PBEsol+U run on iron(III) arsenate [#63] finished: wavenumber of the strongest IR band = 658 1/cm, band strength A of the most intense infrared absorption = 1139 km/mol per formula unit, total integrated infrared absorption intensity per unit volume = 78.93 km/mol per Å³, fraction of the total IR intensity in the strongest line = 21 %, highest Γ-point phonon frequency without LO–TO splitting = 852 1/cm
r2SCAN run on TlYF6 [#38] finished: wavenumber of the strongest IR band = 211 1/cm, band strength A of the most intense infrared absorption = 522 km/mol per formula unit, total integrated infrared absorption intensity per unit volume = 24.31 km/mol per Å³, fraction of the total IR intensity in the strongest line = 22 %, highest Γ-point phonon frequency without LO–TO splitting = 452 1/cm
r2SCAN run on Mg2ZnN2 [#139] finished: wavenumber of the strongest IR band = 359 1/cm, band strength A of the most intense infrared absorption = 2124 km/mol per formula unit, total integrated infrared absorption intensity per unit volume = 65.95 km/mol per Å³, fraction of the total IR intensity in the strongest line = 54 %, highest Γ-point phonon frequency without LO–TO splitting = 738 1/cm
PBEsol+U run on HeCoF3 [#140] finished: wavenumber of the strongest IR band = 514 1/cm, band strength A of the most intense infrared absorption = 1070 km/mol per formula unit, total integrated infrared absorption intensity per unit volume = 40.54 km/mol per Å³, fraction of the total IR intensity in the strongest line = 47 %, highest Γ-point phonon frequency without LO–TO splitting = 614 1/cm